Simulation summary

Calculations on Hf on Al's site next to Hf on Al's site in rhombohedral LaAlO3 (R-3c) with HSE06 hybrid DFT (remark: the host may rearrange around Hf_Al–Hf_Al(0)) yield a binding energy (positive if they attract) (Hf_Al(+1) + Hf_Al(+1) + 2 e⁻ → Hf_Al–Hf_Al(0)) of 0.89 eV.